formula	system	theory	remark	NQCC C_Q for Ga-71 [MHz]
amorphous In-Ga-Zn oxide (In:Ga:Zn = 5:1:3)	Ga atom (bonded to 4 O; 2.46 Å from the defect) at interstitial H (charge -1; as a hydroxyl; nearest metals Zn at 2.4 Å, Ga at 2.5 Å, In at 2.6 Å, In at 2.7 Å and In at 2.8 Å)	LAK on r2SCAN geometries	such values missed their lab check; a learned potential made the glass; metals trap two of the electrons, and in HSE06 such forms are almost never as stable as charge +1	21.4
gallium zinc oxide (amorphous, 1 Ga per 2 Zn)	Ga atom (bonded to 4 O; 3.40 Å from the defect) at interstitial H (charge +1; as a hydroxyl; nearest metals Zn at 2.3 Å, Zn at 2.4 Å, Ga at 2.5 Å, Zn at 2.5 Å and Zn at 2.6 Å)	LAK on r2SCAN geometries	such values missed their lab check; a learned potential made the glass	9.0